PBEsol run on tetragonal Sc2ZrTiAg8 (space group I4/mmm) finished: energy of mixing from ScTiAg4 and ScZrAg4 in the P4/mmm structure = 0.110 meV/atom, Poisson's ratio (Hill average) = 0.374, longitudinal speed of sound in a polycrystal = 4.332 km/s, transverse speed of sound in a polycrystal = 1.942 km/s, elastic Debye temperature = 250.3 K